- rhombohedral YAsO₃ (R3m, No. 160): TASK electron effective mass 1.10 m0
- tetragonal MgHgC₄N₄S₄ (I4̄, No. 82): GGA-PBEsol electron effective mass 2.05 m0
- orthorhombic Al₂AsSb (C222, No. 21): r²SCAN electron effective mass 0.26 m0
- tetragonal ScCuSe₂ (P4̄2₁m, No. 113): HSE electron effective mass 0.57 m0
- monoclinic Be₄Si₃CN₈ (C2, No. 5): mBJ electron effective mass 0.63 m0
- rhombohedral potassium azide (KN₃) (R3̄m, No. 166): vdW-DF-cx electron effective mass 1.07 m0
- Cd3MoN4 (Pmn21): r²SCAN+rVV10 electron effective mass 1.09 m0
- orthorhombic Bi₂OSe₂ (Cmc2₁, No. 36): GGA-PBEsol electron effective mass 0.29 m0
- cubic Ba₂MgCrO₆ (Fm3̄m, No. 225): OFR2 electron effective mass 1.02 m0
- LiTl2AlF6 (Fm-3m): r²SCAN electron effective mass 0.46 m0
- tetragonal K₂ZrBr₅I (I4mm, No. 107): r²SCAN (remark: doubtful) electron effective mass 1.58 m0
- monoclinic In₂Al₂SbAs₃ (Cm, No. 8): r²SCAN electron effective mass 0.08 m0
- YScCu2O4 (P-3m1): EV93 electron effective mass 1.02 m0
- rhombohedral Ba₃La₄S₉ (R3, No. 146): r²SCAN+D3(BJ)-ATM electron effective mass 1.35 m0
- Cs2SeS2 (Cmc21): DFT-LDA electron effective mass 0.53 m0
- cubic SnHfF₆ (Fm3̄m, No. 225): r²SCAN electron effective mass 0.81 m0
- monoclinic Rb₂KTlI₄ (P2/m, No. 10): revTPSS (remark: doubtful) electron effective mass 0.54 m0
- perovskite YGaO3 (Pnma): HISS electron effective mass 0.47 m0
- trigonal BaZnOTe (P3m1, No. 156): GGA-PBEsol electron effective mass 0.16 m0
- Ba2MgSe2I2 (I4/mmm): LAK electron effective mass 0.44 m0
- monoclinic MgHg₂ZnSeTe₃ (Cm, No. 8): HISS electron effective mass 0.10 m0
- Al2TeS (C2/m): rVV10 electron effective mass 0.38 m0
- tetragonal Cd₂PAt (I4̄2d, No. 122): TASK electron effective mass 0.15 m0
- tetragonal MgAgAuGeS₄ (I4̄, No. 82): r²SCAN electron effective mass 0.19 m0